Calculated properties

Ga4Al2P5As (space group Cm), Sn substituting for Ga (site 1 of 4), 12.5% Sn | DFT-PBEsol | computed largest spacing between adjacent energy levels near the Fermi level 0.867 eV | computed electronic gap between occupied and empty levels 0.000 eV
wurtzite aluminum arsenide | DFT-PBE | computed E_g^dir 1.677 eV; vs lab value: AlAs (zinc blende, F-43m): smallest direct gap = 3.03 eV (300 K)
niobium carbide (NbC) (space group P63/mmc, #194), (11-20) slab, 7.8 Å thick film | DFT-PBEsol | density of electronic states g(E) within roughly 0.2 eV on either side of the Fermi level 0.425 states/eV per atom
MoSeTe (space group P-3m1, #164), Se-site S, 1/8 substitution | DFT (LDA) (remark: doubtful: it includes the strain energy of another functional's geometry) | substitution energy E_sub -0.6 eV
AgF2Na (space group Pm, #6) | DFT-PBEsol | ΔE_f -1.8 eV per atom
δ-gallium selenide, two-dimensional structure, 1 ML | SCAN (remark: doubtful: it includes the strain energy of another functional's geometry) | ΔE_f -0.6 eV per atom
(001) Mo2Si6W surface (space group C222, #21), 13.2 Å thick film | DFT-PBE | average distance from each atom to its closest neighbor 2.524 Å | slab thickness between the outermost nuclei 11.13 Å | minimum atomic pair distance r_min 2.445 Å
FPPb2 (space group R-3m, #166) | DFT-r2SCAN | density of electronic states g(E) within roughly 0.4 eV on either side of the Fermi level 0.041 states/eV per atom